Computed values

- α-cristobalite SiO2(101) with 4.9 single silanols per nm², reaction Si-O-H* + SiH3(NiPr2) → Si-O-SiH3* + HNiPr2 (next cycle's ligand exchange; following O-H* + SiCl4 → O-SiCl3* + HCl and then O-SiCl3* + H2O → O-SiCl2(OH)* + HCl and then O-SiCl2(OH)* + H2O → O-SiCl(OH)2* + HCl and then O-SiCl(OH)2* + H2O → O-Si(OH)3* + HCl; the grafted Si is bonded to one O of the surface), 1.63 nm² cell: HSE06-D3(BJ)//r2SCAN+rVV10 (remark: not checked against measurements) reactant Ead (negative for exothermic adsorption) -0.89 eV, E_rxn (non-interacting reactants to non-interacting products) -0.63 eV, ΔE_rxn (separated reactants → separated products, best site found) -0.80 eV